{"formula": "SiO2", "sg": "I-42d", "case": "electrons", "xc": "HSE06 with spin–orbit coupling", "S (300 K, doping 1e+18 cm⁻³) [μV K⁻¹]": -416, "S (300 K, doping 1e+19 cm⁻³) [μV K⁻¹]": -224, "S (300 K, doping 1e+20 cm⁻³) [μV K⁻¹]": -74}
{"formula": "ZnInAsTe", "sg": "R3m", "case": "electrons", "xc": "HSE06 with spin–orbit coupling", "S (300 K, doping 1e+18 cm⁻³) [μV K⁻¹]": -161, "S (300 K, doping 1e+19 cm⁻³) [μV K⁻¹]": -50}